hexagonal Y2O3 (11-20) (P-3m1, trigonal), film 7.3 angstroms in thickness | LDA | CBM depth below vacuum 2.0 eV [observed: Y2O3 (Ia-3): electron affinity 1.84 eV]
LuN (Fm-3m), (001) surface, 11.9 Å film | RPBE | CBM depth below vacuum 2.7 eV
ordered Ge0.5SiSn0.5C (010) (Cm, monoclinic), film 6.9 angstroms in thickness | PBEsol+D3 | CBM depth below vacuum 4.6 eV
Ge1 Pb1 S1 Se1 (100) (Pmn21, orthorhombic), film 6.0 angstroms in thickness | revPBE (remark: doubtful: the cell's symmetry or starting geometry may have kept it from a lower structure) | CBM depth below vacuum 3.8 eV
Al1 H1 O2 (Cmc21, orthorhombic), 2D form, 2 ML | HSE06@PBE | CBM depth below vacuum 1.0 eV
rutile GeO2 (P42/mnm), (110) surface, 9.4 Å film | revPBE+D3(BJ) | CBM depth below vacuum 6.1 eV
wurtzite AlSb (10-10), film 15.0 angstroms in thickness | PBE0@PBE | CBM depth below vacuum 3.3 eV [observed: AlSb (zincblende, F-43m): electron affinity 3.64 eV (298 K)]
β-Ge3N4 (P63/m), (0001) surface, 4.6 Å film | HSE06@PBE | CBM depth below vacuum 5.5 eV
P-Cu2WS4, 2D form, 3 ML | optB88-vdW | CBM depth below vacuum 4.5 eV
WSSe (R3m), sheet, 3 layers | HSE06@PBE (remark: doubtful) | CBM depth below vacuum 3.0 eV
ordered In0.8Al0.2P0.6Sb0.4 (010) (R3m, rhombohedral), film 6.4 angstroms in thickness | r2SCAN+D4 | CBM depth below vacuum 4.6 eV
antifluorite Li2S (Fm-3m), (111) surface, 13.2 Å film | HSE03 | CBM depth below vacuum 1.0 eV